First-principles data

TASK predicts that interstitial O near the interface of amorphous SiO2 on amorphous InGaZnO4 (model 2) (5.2 Å into the amorphous InGaZnO4 from interface 2, bonded to 1 O at charge +2, bonded to 1 Si + 2 Zn at charge -2) (remark: one site in one model; one charge is only metastable; the glass itself may hold the carrier; its depth differs with its charge; the same calculation in HSE06 missed its lab check) has a (+2/+1) charge transition level above the a-InGaZnO₄ VBM of -0.01 eV.